Relaxed structures from a DFT study of Mg on Ga's site at the Sb core of the 30° Shockley partial in GaSb (F-43m)

They can include metastable forms and reference structures, such as a clean host or a free molecule. Learned potentials proposed many of the starting structures, and made any amorphous part.

The defect in the dipole's cell (Ga287MgSb288, charge -1), relaxed in r2SCAN:
576
Lattice="23.1983 -21.2788 1.0439 21.9976 21.2788 -0.9209 0 0 17.3492" pbc="T T T"
Sb 13.515 10.179 -0.385
Ga 31.076 11.071 -0.314
Sb 18.606 6.639 -0.197
Sb 26.13 6.625 -0.164
Ga 21.115 7.511 -0.163
Ga 28.625 7.506 -0.223
Sb 21.085 10.165 -0.176
Sb 28.593 10.156 -0.228
Ga 23.59 11.042 -0.171
Ga 16.04 11.054 -0.247
Sb 16.069 13.718 -0.218
Ga 26.086 14.575 -0.166
Sb 23.708 3.086 -0.079
Ga 18.672 3.986 -0.128
Ga 26.201 3.973 -0.106
Sb 23.587 13.694 -0.133
Ga 18.592 14.596 -0.143
Sb 26.107 17.221 -0.088
Sb 18.657 17.254 -0.054
Ga 16.489 0.454 0.033
Ga 21.181 18.152 -0.025
Sb 14.06 -0.48 0.105
Ga 23.827 0.434 0.05
Ga 14.035 -3.143 0.284
Ga 29.062 -3.094 0.265
Sb 31.69 -7.499 0.435
Sb 34.225 -3.874 0.434
Ga 11.614 -6.84 0.48
Ga 34.208 -6.56 0.536
Sb 11.634 -4.234 0.479
Sb 9.078 -7.579 0.64
Ga 6.59 -3.161 0.73
Ga 36.772 -3.034 0.931
Sb 6.652 -0.532 0.895
Ga 4.247 0.44 1.023
Sb 44.593 -0.46 1.187
Ga 42.121 0.445 1.25
Sb 4.604 3.092 1.327
Sb 36.931 -0.389 1.408
Ga 7.168 3.982 1.454
Sb 7.186 6.651 1.492
Ga 37.319 4.056 1.623
Sb 37.358 6.694 1.657
Ga 9.721 7.506 1.7
Sb 12.359 3.031 1.85
Sb 34.833 3.221 1.825
Ga 32.363 7.566 1.797
Sb 32.343 10.204 1.823
Ga 12.257 11.105 1.755
Sb 10.416 -0.666 1.885
Ga 14.854 3.975 1.947
Sb 14.813 6.639 1.866
Sb 29.888 6.637 1.936
Sb 17.312 10.179 1.936
Ga 27.345 11.045 1.95
Ga 29.947 3.982 2.005
Sb 22.375 6.627 2.015
Ga 17.329 7.519 1.956
Ga 24.877 7.508 2.006
Sb 24.845 10.16 1.994
Ga 19.827 11.055 1.99
Sb 19.841 13.713 2.03
Sb 27.34 13.695 1.983
Ga 22.352 14.598 2.047
Sb 32.518 -0.434 2.131
Sb 19.941 3.093 2.066
Sb 27.463 3.09 2.066
Ga 22.442 3.973 2.077
Sb 22.405 17.254 2.137
Ga 24.914 18.155 2.113
Sb 25.13 -0.452 2.209
Ga 12.762 0.402 2.21
Ga 20.095 0.444 2.238
Ga 27.621 0.437 2.167
Sb 17.609 -0.446 2.279
Sb 20.268 -18.168 2.386
Ga 22.775 -17.272 2.359
Sb 22.84 -14.614 2.436
Ga 22.83 -6.641 2.44
Sb 22.769 -3.987 2.367
Ga 17.749 -3.1 2.385
Ga 25.27 -3.104 2.374
Ga 17.853 -13.708 2.496
Ga 25.354 -13.732 2.453
Sb 17.855 -11.059 2.517
Sb 25.373 -11.071 2.478
Ga 20.354 -10.177 2.473
Ga 27.886 -10.185 2.527
Sb 20.329 -7.523 2.452
Sb 27.876 -7.525 2.496
Ga 15.311 -6.657 2.526
Sb 15.268 -4.003 2.468
Sb 30.35 -3.977 2.478
Ga 32.86 -3.051 2.53
Ga 30.392 -6.637 2.578
Ga 10.348 -3.226 2.561
Sb 32.944 -11.091 2.689
Ga 12.851 -10.217 2.656
Sb 12.833 -7.577 2.683
Sb 35.477 -7.494 2.74
Ga 34.808 0.708 2.662
Ga 7.83 -6.675 2.824
Sb 7.838 -4.034 2.879
Ga 38.011 -6.649 2.983
Mg 8.129 0.475 3.024
Sb 38.065 -3.988 3.072
Ga 40.614 -3.125 3.169
Sb 3.068 -0.456 3.221
Ga 0.594 0.447 3.286
Sb 40.887 -0.471 3.403
Ga 38.422 0.395 3.504
Sb 8.476 3.15 3.639
Sb 38.542 3.086 3.734
Ga 36.115 7.56 3.844
Ga 11.003 3.948 3.927
Sb 11.025 6.622 3.901
Ga 33.627 4.172 3.985
Sb 33.592 6.779 3.978
Ga 13.533 7.533 4.008
Sb 13.529 10.205 3.953
Ga 31.095 11.062 4.016
Sb 18.598 6.632 4.142
Ga 28.636 7.521 4.111
Sb 28.6 10.171 4.107
Ga 16.048 11.076 4.092
Sb 16.065 13.74 4.125
Sb 16.146 3.094 4.159
Sb 31.209 3.093 4.157
Ga 18.66 3.975 4.214
Ga 26.204 3.972 4.229
Sb 26.142 6.627 4.17
Ga 21.108 7.509 4.176
Sb 21.086 10.166 4.16
Ga 23.593 11.049 4.166
Sb 23.602 13.705 4.203
Ga 18.588 14.604 4.202
Ga 26.105 14.592 4.169
Ga 31.275 0.412 4.31
Sb 23.713 3.089 4.255
Sb 26.151 17.245 4.251
Sb 18.642 17.26 4.299
Ga 21.162 18.155 4.32
Sb 28.805 -0.453 4.391
Sb 21.393 -0.449 4.392
Ga 16.284 0.448 4.418
Ga 23.878 0.438 4.371
Sb 24.011 -18.167 4.519
Ga 26.541 -17.28 4.536
Ga 21.507 -3.102 4.525
Sb 13.786 -0.474 4.52
Ga 19.026 -17.273 4.573
Sb 19.089 -14.615 4.644
Sb 26.606 -14.617 4.624
Ga 21.59 -13.727 4.612
Sb 21.603 -11.068 4.639
Ga 24.11 -10.186 4.641
Sb 24.089 -7.529 4.618
Ga 19.075 -6.643 4.621
Ga 26.598 -6.648 4.648
Sb 19.016 -3.99 4.552
Sb 26.542 -3.994 4.566
Ga 14.001 -3.122 4.631
Ga 29.048 -3.098 4.609
Ga 29.128 -13.723 4.694
Sb 29.158 -11.057 4.711
Ga 16.607 -10.18 4.696
Sb 16.582 -7.531 4.68
Sb 14.122 -11.086 4.789
Ga 31.684 -10.175 4.831
Sb 31.697 -7.498 4.772
Ga 11.543 -6.636 4.833
Sb 11.509 -3.966 4.826
Sb 34.245 -3.876 4.768
Ga 34.218 -6.561 4.87
Sb 9.071 -7.57 4.968
Ga 6.648 -3.117 5.124
Ga 36.815 -3.078 5.246
Ga 34.898 0.701 5.172
Sb 6.848 -0.475 5.286
Ga 4.389 0.44 5.388
Sb 44.514 -0.456 5.556
Ga 42.036 0.448 5.635
Sb 37.181 -0.46 5.689
Sb 4.61 3.11 5.653
Ga 7.146 4.039 5.732
Sb 7.184 6.688 5.843
Ga 37.347 4.06 5.918
Sb 37.369 6.696 5.989
Ga 9.728 7.512 6.03
Sb 34.876 3.199 6.073
Ga 12.257 11.109 6.094
Sb 12.316 3.044 6.184
Sb 14.801 6.626 6.208
Ga 32.356 7.577 6.18
Sb 32.341 10.212 6.18
Ga 14.84 3.956 6.295
Ga 29.938 3.986 6.303
Sb 22.377 6.626 6.35
Sb 29.882 6.641 6.274
Ga 17.32 7.51 6.296
Ga 24.878 7.505 6.338
Sb 17.309 10.173 6.27
Sb 24.843 10.157 6.33
Ga 19.827 11.049 6.327
Ga 27.341 11.035 6.289
Sb 27.328 13.683 6.327
Sb 32.746 -0.376 6.411
Sb 19.946 3.093 6.4
Sb 27.456 3.09 6.405
Ga 22.446 3.973 6.413
Sb 19.845 13.707 6.363
Ga 22.355 14.596 6.38
Ga 24.914 18.158 6.436
Sb 17.641 -0.453 6.547
Ga 20.12 0.443 6.533
Ga 27.573 0.437 6.55
Sb 22.408 17.252 6.466
Sb 25.095 -0.456 6.575
Sb 20.253 -18.166 6.728
Ga 22.764 -17.269 6.696
Sb 22.766 -3.989 6.709
Ga 17.752 -3.106 6.709
Ga 25.266 -3.107 6.714
Ga 12.543 0.429 6.736
Sb 22.835 -14.611 6.774
Ga 17.861 -13.706 6.826
Ga 25.348 -13.723 6.788
Sb 25.374 -11.063 6.815
Ga 20.357 -10.176 6.813
Sb 20.328 -7.524 6.794
Sb 27.886 -7.514 6.833
Ga 22.828 -6.643 6.781
Sb 15.272 -4.011 6.785
Sb 30.374 -3.954 6.809
Sb 17.859 -11.057 6.856
Ga 27.889 -10.175 6.867
Sb 12.837 -7.58 6.941
Ga 15.32 -6.663 6.85
Ga 30.405 -6.62 6.911
Ga 32.889 -3.012 6.852
Sb 32.946 -11.087 7.03
Ga 12.851 -10.219 6.954
Sb 35.472 -7.491 7.084
Ga 10.299 -3.245 7.116
Ga 7.824 -6.726 7.168
Ga 38.003 -6.643 7.336
Sb 7.816 -4.091 7.254
Sb 38.044 -3.98 7.441
Ga 40.588 -3.112 7.52
Sb 3.066 -0.45 7.51
Ga 7.876 0.465 7.534
Ga 0.605 0.458 7.585
Sb 10.259 -0.653 7.744
Sb 40.765 -0.449 7.798
Ga 38.279 0.484 7.943
Sb 8.378 3.083 7.913
Sb 38.513 3.142 8.085
Sb 10.982 6.58 8.242
Ga 36.113 7.563 8.176
Ga 10.963 3.889 8.277
Ga 33.643 4.007 8.295
Sb 33.629 6.663 8.3
Ga 13.505 7.502 8.345
Sb 13.515 10.182 8.29
Sb 28.594 10.155 8.446
Ga 16.041 11.055 8.427
Ga 31.079 11.063 8.358
Sb 16.168 3.089 8.494
Sb 31.176 3.121 8.482
Ga 18.67 3.984 8.548
Sb 18.606 6.639 8.478
Sb 26.13 6.624 8.51
Ga 21.116 7.513 8.513
Ga 28.626 7.504 8.452
Sb 21.087 10.168 8.499
Ga 23.594 11.049 8.504
Sb 16.068 13.719 8.457
Sb 23.594 13.704 8.543
Ga 18.591 14.596 8.533
Ga 26.095 14.591 8.509
Ga 31.403 0.479 8.553
Sb 23.708 3.085 8.595
Ga 26.201 3.972 8.568
Sb 26.119 17.245 8.591
Sb 18.653 17.254 8.623
Sb 21.34 -0.451 8.74
Sb 28.911 -0.445 8.687
Ga 16.45 0.449 8.718
Ga 23.828 0.433 8.723
Ga 21.175 18.153 8.652
Sb 14.004 -0.479 8.796
Sb 24.012 -18.159 8.85
Ga 19.022 -17.269 8.918
Ga 26.539 -17.265 8.86
Sb 19.003 -3.989 8.89
Sb 26.553 -3.984 8.901
Ga 21.495 -3.103 8.862
Ga 29.063 -3.094 8.939
Sb 19.084 -14.611 8.985
Sb 26.604 -14.605 8.957
Ga 21.587 -13.726 8.951
Ga 29.123 -13.71 9.041
Sb 21.607 -11.068 8.977
Ga 16.597 -10.187 9.033
Ga 24.113 -10.183 8.981
Sb 16.569 -7.535 9.019
Sb 24.098 -7.526 8.955
Ga 19.063 -6.643 8.959
Ga 26.607 -6.641 8.985
Ga 14.032 -3.142 8.961
Sb 14.099 -11.067 9.122
Sb 29.154 -11.049 9.056
Sb 31.69 -7.496 9.113
Sb 34.224 -3.873 9.11
Ga 31.682 -10.173 9.17
Ga 11.611 -6.824 9.161
Ga 34.209 -6.559 9.213
Sb 11.622 -4.21 9.158
Sb 9.082 -7.587 9.309
Ga 6.611 -3.133 9.444
Ga 36.77 -3.034 9.605
Sb 6.639 -0.458 9.656
Ga 4.203 0.476 9.739
Sb 44.575 -0.458 9.872
Ga 42.106 0.447 9.931
Sb 4.566 3.119 9.996
Sb 36.928 -0.389 10.08
Ga 7.125 3.985 10.077
Sb 7.178 6.65 10.173
Ga 37.319 4.054 10.296
Sb 37.358 6.692 10.329
Ga 9.716 7.499 10.375
Ga 12.253 11.098 10.431
Sb 12.355 3.043 10.507
Sb 34.832 3.221 10.5
Sb 14.809 6.634 10.539
Ga 32.365 7.559 10.469
Sb 32.347 10.195 10.494
Ga 14.862 3.973 10.622
Sb 29.889 6.633 10.609
Ga 17.327 7.516 10.631
Sb 17.31 10.176 10.61
Ga 27.343 11.037 10.624
Sb 10.359 -0.676 10.672
Sb 19.943 3.092 10.739
Sb 27.463 3.089 10.739
Ga 29.948 3.979 10.678
Sb 22.375 6.626 10.69
Ga 24.876 7.505 10.68
Sb 24.844 10.158 10.669
Ga 19.826 11.054 10.665
Sb 19.839 13.712 10.704
Sb 27.333 13.687 10.657
Ga 22.351 14.597 10.723
Sb 32.516 -0.434 10.806
Ga 27.623 0.436 10.84
Ga 22.443 3.972 10.751
Sb 22.399 17.253 10.813
Ga 24.908 18.152 10.79
Sb 17.61 -0.45 10.945
Sb 25.133 -0.453 10.881
Ga 12.73 0.432 10.918
Ga 20.096 0.442 10.907
Ga 22.768 -17.267 11.033
Sb 22.77 -3.988 11.04
Ga 25.271 -3.104 11.048
Sb 20.262 -18.167 11.062
Sb 22.835 -14.611 11.112
Ga 25.348 -13.727 11.129
Ga 20.355 -10.178 11.147
Sb 20.331 -7.525 11.125
Ga 22.832 -6.642 11.113
Sb 15.273 -4.01 11.137
Ga 17.753 -3.104 11.057
Ga 17.853 -13.71 11.168
Sb 17.857 -11.061 11.19
Sb 25.37 -11.067 11.156
Ga 27.882 -10.178 11.211
Sb 27.874 -7.52 11.176
Ga 15.317 -6.663 11.197
Sb 30.35 -3.976 11.154
Ga 32.859 -3.051 11.206
Ga 12.854 -10.226 11.325
Sb 12.84 -7.586 11.349
Ga 30.39 -6.635 11.255
Ga 10.336 -3.269 11.27
Ga 34.805 0.708 11.335
Sb 32.939 -11.097 11.367
Sb 35.474 -7.501 11.417
Ga 7.83 -6.72 11.496
Sb 7.842 -4.08 11.555
Ga 38.006 -6.654 11.659
Sb 38.058 -3.992 11.747
Ga 8.109 0.446 11.689
Ga 40.606 -3.127 11.844
Sb 3.037 -0.459 11.909
Ga 0.566 0.453 11.972
Sb 40.872 -0.472 12.08
Ga 38.411 0.394 12.18
Sb 8.431 3.062 12.235
Sb 38.538 3.086 12.41
Ga 36.115 7.554 12.517
Ga 11 3.877 12.608
Sb 10.993 6.57 12.576
Sb 13.514 10.178 12.628
Ga 33.626 4.171 12.661
Sb 33.592 6.777 12.653
Ga 13.512 7.498 12.683
Ga 31.099 11.044 12.688
Sb 16.151 3.089 12.833
Sb 31.208 3.092 12.832
Sb 18.598 6.63 12.817
Sb 26.142 6.625 12.844
Ga 28.636 7.516 12.784
Sb 21.086 10.165 12.835
Sb 28.6 10.165 12.781
Ga 23.594 11.049 12.841
Ga 16.036 11.06 12.767
Sb 16.056 13.727 12.799
Ga 26.109 14.593 12.846
Sb 23.714 3.088 12.929
Ga 18.664 3.973 12.888
Ga 26.205 3.971 12.903
Ga 21.109 7.509 12.85
Sb 23.604 13.706 12.877
Ga 18.581 14.596 12.876
Sb 26.156 17.251 12.924
Ga 23.883 0.438 13.042
Ga 31.273 0.412 12.985
Sb 18.632 17.253 12.972
Ga 21.152 18.15 12.995
Sb 21.4 -0.45 13.059
Sb 28.804 -0.453 13.066
Ga 16.299 0.443 13.085
Sb 23.999 -18.163 13.197
Ga 26.527 -17.269 13.221
Sb 19.02 -3.993 13.224
Sb 26.54 -3.991 13.243
Ga 21.51 -3.103 13.197
Sb 13.804 -0.482 13.191
Ga 19.022 -17.272 13.25
Sb 19.086 -14.615 13.321
Sb 26.598 -14.61 13.303
Ga 21.587 -13.726 13.289
Sb 21.6 -11.068 13.316
Ga 24.107 -10.185 13.32
Sb 24.088 -7.528 13.295
Ga 19.078 -6.646 13.294
Ga 26.595 -6.644 13.327
Ga 14.013 -3.133 13.302
Ga 29.046 -3.097 13.284
Ga 29.124 -13.731 13.378
Sb 29.156 -11.063 13.39
Ga 16.609 -10.184 13.369
Sb 16.586 -7.536 13.353
Sb 31.695 -7.502 13.448
Sb 34.242 -3.879 13.444
Sb 14.124 -11.093 13.46
Ga 31.681 -10.18 13.509
Ga 11.554 -6.667 13.503
Ga 34.216 -6.565 13.546
Sb 11.53 -4.001 13.508
Sb 9.079 -7.592 13.641
Ga 6.672 -3.151 13.773
Ga 34.894 0.701 13.848
Ga 36.812 -3.08 13.922
Sb 6.916 -0.487 13.885
Ga 4.414 0.439 14.026
Sb 44.489 -0.46 14.232
Ga 42.018 0.449 14.31
Sb 4.602 3.099 14.326
Sb 37.175 -0.462 14.367
Ga 7.15 3.961 14.416
Sb 7.193 6.633 14.501
Ga 37.345 4.06 14.594
Sb 34.874 3.199 14.75
Sb 37.366 6.697 14.666
Ga 9.725 7.492 14.71
Ga 12.253 11.098 14.769
Sb 12.324 3.021 14.869
Sb 14.797 6.618 14.883
Sb 29.881 6.64 14.95
Ga 32.355 7.575 14.857
Sb 17.306 10.168 14.944
Sb 32.341 10.209 14.859
Ga 14.846 3.949 14.968
Ga 29.938 3.986 14.978
Sb 22.377 6.625 15.024
Ga 17.318 7.506 14.969
Ga 24.878 7.503 15.012
Sb 24.842 10.154 15.004
Ga 19.824 11.045 15.001
Ga 27.34 11.03 14.962
Sb 19.842 13.703 15.036
Sb 27.327 13.676 15.001
Sb 32.743 -0.377 15.086
Sb 19.95 3.093 15.074
Sb 27.456 3.09 15.081
Ga 22.448 3.973 15.087
Ga 22.353 14.592 15.054
Sb 22.406 17.249 15.135
Ga 24.913 18.153 15.112
Sb 17.662 -0.455 15.211
Ga 20.135 0.443 15.2
Ga 27.572 0.437 15.225
Sb 25.094 -0.455 15.25
Sb 20.249 -18.166 15.405
Ga 22.762 -17.268 15.38
Sb 22.765 -3.988 15.385
Ga 17.758 -3.108 15.381
Ga 25.264 -3.105 15.39
Ga 12.584 0.409 15.405
Sb 22.831 -14.611 15.452
Ga 17.859 -13.705 15.503
Ga 25.345 -13.724 15.472
Sb 17.856 -11.056 15.533
Sb 25.372 -11.064 15.492
Ga 20.354 -10.176 15.489
Ga 27.887 -10.176 15.544
Sb 20.326 -7.523 15.471
Sb 27.885 -7.514 15.508
Ga 15.323 -6.668 15.523
Ga 22.827 -6.642 15.457
Sb 15.28 -4.016 15.46
Sb 30.373 -3.955 15.484
Ga 32.887 -3.013 15.527
Ga 12.854 -10.233 15.627
Sb 12.845 -7.597 15.615
Ga 30.404 -6.62 15.586
Sb 32.942 -11.103 15.703
Sb 35.469 -7.5 15.758
Ga 7.827 -6.743 15.832
Ga 10.316 -3.283 15.781
Sb 7.827 -4.115 15.915
Ga 37.999 -6.649 16.01
Sb 38.042 -3.985 16.115
Ga 40.586 -3.115 16.196
Sb 3.077 -0.455 16.155
Ga 7.931 0.435 16.176
Ga 0.613 0.455 16.236
Sb 10.313 -0.691 16.355
Sb 40.761 -0.452 16.476
Ga 38.276 0.484 16.619
Sb 8.396 3.056 16.609
Sb 38.512 3.143 16.761
Sb 10.985 6.569 16.92
Ga 36.112 7.565 16.855
Ga 10.979 3.874 16.966
Ga 33.642 4.009 16.972
Sb 33.627 6.665 16.979
Ga 13.505 7.499 17.022
Ga 31.402 0.479 17.229
Sb 16.172 3.091 17.171
Sb 31.175 3.122 17.158
Sb 21.339 -0.449 17.417
Sb 28.91 -0.444 17.364
Sb 24.021 -18.164 17.525
Ga 21.494 -3.101 17.538
Ga 19.021 -17.268 17.596
Ga 26.555 -17.282 17.558
Sb 26.609 -14.618 17.631
Ga 21.586 -13.726 17.63
Sb 24.096 -7.525 17.631
Ga 19.06 -6.641 17.636
Sb 19.002 -3.987 17.568
Sb 26.552 -3.984 17.576
Sb 19.083 -14.61 17.661
Ga 29.133 -13.734 17.704
Sb 21.605 -11.067 17.653
Sb 29.158 -11.066 17.72
Ga 16.595 -10.185 17.71
Ga 24.112 -10.183 17.657
Sb 16.566 -7.533 17.697
Ga 26.606 -6.641 17.659
Sb 14.097 -11.066 17.803
Ga 31.681 -10.178 17.841
